Ti2Pt3SSe9 [P3m1] | LAK (remark: doubtful) | density of states within about 0.4 eV of the Fermi energy: 0.241 states/eV per atom
SnMgO3 [#140] | HSE06 | calculated band gap: 3.18 eV [experimental value: SnMgO3 (phase not stated): optical gap = 3.38 eV (film, direct allowed, spray-deposited from 1:1 Mg:Sn solution, annealed at 500 C, Tauc plot)]
2H-Si0.5Ge0.5 | vdW-DF-cx | volume per atom: 21.7 Å³ per atom
Chevrel phase CaMo6S8, uniaxially strained by +1.6% along [0001] | PET-OMat-S (machine-learned potential) | volume per atom: 18.8 Å³ per atom
ordered Ta0.5Nb0.5O2 [#65] | r2SCAN (remark: doubtful: it includes the strain energy of another functional's geometry) | heat of formation: -2.75 eV/atom
B4 MgO, under +5.4% shear between [1-100] and [0001] | r2SCAN+D4 | lowest Γ-point phonon frequency excluding acoustic modes (imaginary reported as negative): 197.2 cm^-1 | mean electronic dielectric constant ε∞: 2.822 | direction-averaged n(0): 1.680 [experimental value: unstrained MgO (Fm-3m): refractive index = 1.71 (infrared, 1-5 um); unstrained MgO (phase not stated): electronic permittivity = 2.95 (square of refractive index, labelled sodium D line)]
ordered Hg0.5Zn0.5Te [#156] | PBEsol | mass density: 6.978 g/cm3 | mean nearest-neighbour distance: 2.679 Å | cell parameter a: 4.426 Å | cell parameter along the c axis: 7.313 Å | Te-site bond length averaged over the 4 nearest neighbours: 2.724 Å
PdSe2 [Pa-3] | PBEsol | bulk modulus K: 95 GPa